Task: estimate the HSE06 result for In2O(PO4) (P-1).
Answer: high-frequency dielectric constant ε∞ 3.80, refractive index n 1.95, birefringence Δn 0.210, reflectance in the transparent region below the gap 0.104 and high-frequency polarizability α∞ 11.6 Å³ per formula unit

Q: What does HSE06 give for Na3SbS4 (I-43m)?
A: The high-frequency dielectric constant ε∞ is 4.25, the refractive index n is 2.06, the birefringence Δn is 0.000, the reflectance in the transparent region below the gap is 0.120 and the high-frequency polarizability α∞ is 22.9 Å³ per formula unit.

Q: What does HSE06 give for monoclinic AgGeLaTe₃ (P2₁/m)?
A: The high-frequency dielectric constant ε∞ is 12.5, the refractive index n is 3.54, the birefringence Δn is 0.271, the reflectance in the transparent region below the gap is 0.313 and the high-frequency polarizability α∞ is 33.3 Å³ per formula unit.

Task: estimate the r²SCAN result for SrCrO4 (P21/c).
Answer: high-frequency dielectric constant ε∞ 3.38, ε0 − ε∞ 5.66, refractive index n 1.84, birefringence Δn 0.075, reflectance in the transparent region below the gap 0.087 and high-frequency polarizability α∞ 9.08 Å³ per formula unit
When SrCrO4 (P21/c) is measured, the refractive index is 2.01.

Task: estimate the r²SCAN result for orthorhombic CdNaO₄V (Cmcm).
Answer: high-frequency dielectric constant ε∞ 3.63, ε0 − ε∞ 10.5, refractive index n 1.91, birefringence Δn 0.060, reflectance in the transparent region below the gap 0.097 and high-frequency polarizability α∞ 10.4 Å³ per formula unit

Q: What does HSE06 give for MnSc2VO6 (P1)?
A: The high-frequency dielectric constant ε∞ is 4.90, the refractive index n is 2.21, the birefringence Δn is 0.151, the reflectance in the transparent region below the gap is 0.143 and the high-frequency polarizability α∞ is 15.0 Å³ per formula unit.

Q: What does r²SCAN give for RuSbAs (Pmn21)?
A: The high-frequency dielectric constant ε∞ is 21.2, the ε0 − ε∞ is 12.4, the refractive index n is 4.61, the birefringence Δn is 0.754, the reflectance in the transparent region below the gap is 0.414 and the high-frequency polarizability α∞ is 11.9 Å³ per formula unit.

Task: estimate the HSE06 result for monoclinic Cl₃CrCs (C2/c).
Answer: high-frequency dielectric constant ε∞ 2.96, refractive index n 1.72, birefringence Δn 0.075, reflectance in the transparent region below the gap 0.070 and high-frequency polarizability α∞ 12.9 Å³ per formula unit

Q: What does r²SCAN give for rhombohedral B₂MgO₆Zr (R3̄)?
A: The high-frequency dielectric constant ε∞ is 3.39, the ε0 − ε∞ is 9.01, the refractive index n is 1.84, the birefringence Δn is 0.123, the reflectance in the transparent region below the gap is 0.088 and the high-frequency polarizability α∞ is 10.5 Å³ per formula unit.

Task: estimate the r²SCAN result for orthorhombic BCsF₄ (Pnma).
Answer: high-frequency dielectric constant ε∞ 1.88, ε0 − ε∞ 2.88, refractive index n 1.37, birefringence Δn 0.005, reflectance in the transparent region below the gap 0.025 and high-frequency polarizability α∞ 5.77 Å³ per formula unit
Experiment gives it a refractive index of 1.35 (orthorhombic, at 589.6 nm).

Q: What does HSE06 give for rhombohedral Ba₄CoO₁₂Re₂ (R3̄m)?
A: The high-frequency dielectric constant ε∞ is 4.57, the refractive index n is 2.14, the birefringence Δn is 0.045, the reflectance in the transparent region below the gap is 0.131 and the high-frequency polarizability α∞ is 34.0 Å³ per formula unit.

Task: estimate the r²SCAN result for Ca2MgWO6 (P21/c).
Answer: high-frequency dielectric constant ε∞ 4.08, ε0 − ε∞ 15.1, refractive index n 2.02, birefringence Δn 0.028, reflectance in the transparent region below the gap 0.114 and high-frequency polarizability α∞ 14.0 Å³ per formula unit

Task: estimate the HSE06 result for langasite-type Al₃O₁₄Si₂Sr₃Ta.
Answer: high-frequency dielectric constant ε∞ 2.94, refractive index n 1.71, birefringence Δn 0.023, reflectance in the transparent region below the gap 0.069 and high-frequency polarizability α∞ 27.6 Å³ per formula unit

Task: estimate the r2SCAN and r2SCAN+rVV10 result for orthorhombic P₂Si (Pnma).
Answer: high-frequency dielectric constant ε∞ 8.52, ε0 − ε∞ 0.65, refractive index n 2.92, birefringence Δn 0.556, reflectance in the transparent region below the gap 0.240 and high-frequency polarizability α∞ 10.5 Å³ per formula unit

Task: estimate the HSE06 result for monoclinic O₇Sr₂V₂ (C2/m).
Answer: high-frequency dielectric constant ε∞ 3.15, refractive index n 1.77, birefringence Δn 0.046, reflectance in the transparent region below the gap 0.078 and high-frequency polarizability α∞ 18.0 Å³ per formula unit

Task: estimate the r2SCAN and r2SCAN+rVV10 result for Ba2MgS3 (Pnma).
Answer: high-frequency dielectric constant ε∞ 4.54, ε0 − ε∞ 6.38, refractive index n 2.13, birefringence Δn 0.003, reflectance in the transparent region below the gap 0.131 and high-frequency polarizability α∞ 21.2 Å³ per formula unit

Task: estimate the r2SCAN+U and HSE06 result for cubic MnO₄Sc₂ (Fd3̄m).
Answer: high-frequency dielectric constant ε∞ 3.83, ε0 − ε∞ 10.9, refractive index n 1.96, birefringence Δn 0.000, reflectance in the transparent region below the gap 0.105 and high-frequency polarizability α∞ 10.0 Å³ per formula unit

Q: What does r²SCAN give for LiBaB9O15 (R3c)?
A: The high-frequency dielectric constant ε∞ is 2.40, the refractive index n is 1.55, the birefringence Δn is 0.015, the reflectance in the transparent region below the gap is 0.046, the high-frequency polarizability α∞ is 22.7 Å³ per formula unit and the maximum polar-mode LO frequency ωLO is 1519 cm^-1.

Task: estimate the HSE06 result for DyCrO4 (I4122).
Answer: high-frequency dielectric constant ε∞ 4.08, refractive index n 2.02, birefringence Δn 0.218, reflectance in the transparent region below the gap 0.114 and high-frequency polarizability α∞ 9.52 Å³ per formula unit

Q: What does r2SCAN+U and HSE06 give for orthorhombic CoCs₂O₃ (Cmce)?
A: The high-frequency dielectric constant ε∞ is 3.66, the ε0 − ε∞ is 5.52, the refractive index n is 1.91, the birefringence Δn is 0.157, the reflectance in the transparent region below the gap is 0.098 and the high-frequency polarizability α∞ is 14.6 Å³ per formula unit.

Q: What does r²SCAN give for SrCaGeS4 (P21/m) (remark: has imaginary modes)?
A: The high-frequency dielectric constant ε∞ is 4.67, the refractive index n is 2.16, the birefringence Δn is 0.020, the reflectance in the transparent region below the gap is 0.135, the high-frequency polarizability α∞ is 22.3 Å³ per formula unit and the maximum polar-mode LO frequency ωLO is 458 cm^-1.

Q: What does r2SCAN and r2SCAN+rVV10 give for brushite (CaHPO₄·2H₂O)?
A: The high-frequency dielectric constant ε∞ is 2.47, the ε0 − ε∞ is 3.59, the refractive index n is 1.57, the birefringence Δn is 0.011, the reflectance in the transparent region below the gap is 0.050 and the high-frequency polarizability α∞ is 9.35 Å³ per formula unit.
When it is measured, the refractive index is 1.5 (brushite, at 589 nm) and the size of the birefringence is 0.012 (brushite).

Q: What does r²SCAN give for SrHf(BO3)2 (R-3)?
A: The high-frequency dielectric constant ε∞ is 3.13, the ε0 − ε∞ is 7.69, the refractive index n is 1.77, the birefringence Δn is 0.131, the reflectance in the transparent region below the gap is 0.077 and the high-frequency polarizability α∞ is 12.0 Å³ per formula unit.

Task: estimate the HSE06 result for PdCrGeO6 (P42nm).
Answer: high-frequency dielectric constant ε∞ 7.57, refractive index n 2.75, birefringence Δn 0.138, reflectance in the transparent region below the gap 0.218 and high-frequency polarizability α∞ 14.4 Å³ per formula unit